First-principles data

[HSE06@PBE] As₂Se₃, sheet: EA = 3.48 eV
[PBE] InSe, sheet, +2% in-plane biaxial strain: EA = 4.78 eV
[PBEsol] SnSe, sheet, +1% in-plane biaxial strain (remark: doubtful: the k-points may have missed a band edge, or a crossing of bands): EA = 3.54 eV
[HSEsol] Cd₂PCl, sheet (remark: doubtful): EA = 4.36 eV
[r2SCAN+rVV10] GeBiSbS₄, sheet, +1% in-plane biaxial strain (remark: doubtful): EA = 5.08 eV
[PBE+D3(BJ)] GaTe, sheet: EA = 3.80 eV
[PBEsol] WMoO₆, sheet (remark: doubtful): EA = 7.53 eV
[PBE+U] MnBiSbTe₄, sheet: EA = 4.02 eV
[revPBE] BiSb₃Se₆, sheet: EA = 4.74 eV
[PBEsol] InSbTe₃, sheet, +1.6% in-plane biaxial strain (remark: doubtful): EA = 4.98 eV
[LAK] WSSe, sheet (remark: doubtful): EA = 4.26 eV
[PBE] ZrS₂, sheet, uniaxial Δa/a_0 = +2%, with a the shortest lattice vector: EA = 5.24 eV
[RPBE] SnPt₃S₂Se₆, sheet, uniaxial Δa/a_0 = -1.6%, with a the shortest lattice vector: EA = 4.31 eV
[HSE06@PBE] BiSbS3, sheet (remark: doubtful): EA = 5.03 eV
[r2SCAN] GaS, sheet, lattice parameters set to GaSe values: EA = 4.34 eV
[r2SCAN] PbSe, sheet (remark: doubtful): EA = 4.35 eV
[r2SCAN] AgBiCl₄, sheet, uniaxial Δa/a_0 = +4%, with a the shortest lattice vector: EA = 4.75 eV
[PBEsol] WSeTe, sheet (remark: doubtful): EA = 3.23 eV
[WC] BaSiCS, sheet, lattice parameters set to PbSiCS values (remark: doubtful): EA = 4.54 eV
[PBE] Sb₂Se₂Te, sheet (remark: doubtful): EA = 4.32 eV
[PBEsol] ZnAl₂Se₄, sheet: EA = 3.56 eV
[r2SCAN+rVV10] W3S5Te, sheet (remark: doubtful): EA = 3.40 eV
[PBE+U] WMoTe₄, sheet: EA = 3.84 eV
[MS2] Mo₂S₃Se, sheet (remark: doubtful): EA = 3.97 eV
[PBE] AuCl, sheet, lattice parameters set to AuBr values: EA = 3.59 eV
[PBE] GeBiSbTe₄, sheet, +1.2% in-plane biaxial strain (remark: doubtful): EA = 5.10 eV
[r2SCAN+rVV10] CdSMoO6, sheet: EA = 5.83 eV
[HSE06@PBE] BSb, sheet: EA = 4.05 eV
[PBEsol] HfS₂, sheet, uniaxial Δa/a_0 = -1%, with a the shortest lattice vector: EA = 5.29 eV
[SCAN] InS, sheet: EA = 3.70 eV
[PBEsol] Y2Sb4Te9, sheet: EA = 4.18 eV
[r2SCAN] MoO₃, sheet, +2% in-plane biaxial strain: EA = 6.52 eV